According to WC, chlorine on the bromine site in a sheet of ZrS2Br2 (3.57% Cl) (remark: doubtful: the result may have an error that comes from the set-up or the analysis) has a conduction band minimum below the vacuum level of 4.59 eV.